Computed values

Task: estimate the r2SCAN meta-GGA result for a neutral Zn vacancy in Cd2ZnS3 (Imm2) (30-atom cell) (remark: doubtful: the moment doesn't fit the electron count, so bands are partly filled on this k-mesh).
Answer: net spin magnetic moment per cell 1.291 μB and maximum site-projected spin moment 0.172 μB